PBE+U gives SrNi3Si4O12 (space group C2) a magnetization M of 0.30 Bohr magnetons per atom.
DFT (PBEsol) predicts that Hg2MgS2Se (space group I-4m2) has a heat of formation of -0.58 eV/atom.
r2SCAN meta-GGA predicts that BeS2Zn (space group R3m) (remark: without LO-TO splitting) has a highest Γ-point phonon frequency of 571 1/cm.
PET-OMAD-S (machine-learned potential) gives Sn2Si4C5Ge (space group Cm) a cell volume per atom of 13.6 Å^3/atom.
SevenNet-l3i5 (machine-learned potential) gives L12 Pd3Pt (space group Pm-3m) a heat of formation of -0.03 eV/atom.
DFT (PBEsol) gives BaCaSi4 (space group P2/m) a density of states within about 0.2 eV of the Fermi energy of 0.197 states/eV per atom.
DFT (PBEsol) gives WC-type niobium nitride ((0001) plane strained biaxially by +1%) a perpendicular strain ε_⊥ along the (0001) normal of -0.351 %.
DFT (PBE) gives CuPt-ordered AsIn2Sb a C44 of 19.00 GPa, a Poisson's ratio ν_H in the Hill approximation of 0.282, a theoretical Vickers hardness (H_v, empirical model) of 3.184 GPa, a v_L (polycrystal) of 3.600 km/s, a speed of sound (shear waves, polycrystal) of 1.984 km/s and an elastic Debye temperature θ_D of 205.1 K.
GFN1-xTB (tight binding) predicts that Al4SbPAs2 (space group Pm) (remark: without LO-TO splitting) has a highest Γ-point phonon frequency of 412 1/cm.
DFT (PBE) predicts that Ge5Si2Sn5 (space group Cm) (shear strain of +1.8% between the [100] and [010] directions) has a density of states within about 0.4 eV of the Fermi energy of 0.110 states/eV per atom, an E(ε) − E(0) of 1.077 meV per atom and a τ of 0.664 GPa.
PET-OMat-S (machine-learned potential) gives Ta4CrC5 (space group R-3m) (-1.5% biaxial strain in the (10-10) plane, other dimensions held) an E(ε) − E(0) of 10.29 meV per atom and a mean in-plane stress σ_∥ (positive = tensile) of -10.77 GPa.
r2SCAN meta-GGA gives BaHf2O6Pb (space group Cm) (remark: doubtful) a heat of formation of -3.20 eV/atom.